Calculated properties

rhombohedral HfTiN2 in No. 166, neutral hafnium vacancy by r2SCAN with the RPA's correction -> RPA-corrected E_vac (least electronegative species) 2.46 eV